## VRh5, (010) film, about 11 Å thick, with Pd for the outermost Rh
PBEsol results
density of states within about 0.2 eV of the Fermi level: 1.056 states/eV per atom

## ZrAu2Ga intermetallic in Fm-3m, (110)-oriented surface, slab thickness = 9.3 Å
PBEsol results
density of states within about 0.2 eV of the Fermi level: 0.680 states/eV per atom

## Ti4GeC2Bi in P-6m2, (11-20) surface, 7.9 Å film
PBEsol results
remark: doubtful
density of states within about 0.2 eV of the Fermi level: 0.619 states/eV per atom

## Ti2WNi intermetallic in P4/mmm, (110)-oriented surface, slab thickness = 10.9 Å
PBEsol results
density of states within about 0.2 eV of the Fermi level: 1.174 states/eV per atom

## Mg4GaSn intermetallic in P4/mmm, (101)-oriented surface, slab thickness = 7.6 Å
PBEsol results
density of states within about 0.2 eV of the Fermi level: 0.534 states/eV per atom

## SrAg3Ga2 intermetallic in C2/m, (110)-oriented surface, slab thickness = 12.4 Å
PBEsol results
density of states within about 0.2 eV of the Fermi level: 0.499 states/eV per atom

## Sc4Ru2PdGa intermetallic in R-3m, (11-20)-oriented surface, slab thickness = 11.4 Å
PBEsol results
density of states within about 0.2 eV of the Fermi level: 0.639 states/eV per atom

## HfPd2Cu intermetallic in I4/mmm, (100)-oriented surface, slab thickness = 3.9 Å
HSE06 results
remark: doubtful
density of states within about 0.2 eV of the Fermi level: 0.717 states/eV per atom

## scandium indium selenide (ScIn2Se4) in R-3m, two-dimensional crystal, number of layers: 1
rev-vdW-DF2 results
density of states within about 0.2 eV of the Fermi level: 0.560 states/eV per atom

## Au8Sn intermetallic in I4/mmm, (110)-oriented surface, slab thickness = 12.5 Å
WC results
density of states within about 0.2 eV of the Fermi level: 0.342 states/eV per atom

## niobium carbide (Nb2C), slab cut parallel to the (010) plane, slab thickness of about 8 Å
r²SCAN results
density of states within about 0.2 eV of the Fermi level: 0.624 states/eV per atom

## Fe6Ga2Al intermetallic in C2/m
PBEsol results
density of states within about 0.2 eV of the Fermi level: 0.647 states/eV per atom
spin polarisation near the Fermi level: -34.34 %
shear modulus (Hill average): 46.41 GPa
Young's modulus (Hill average): 127.5 GPa
largest spin moment on one atom: 2.302 μB
Poisson's ratio (Hill average): 0.373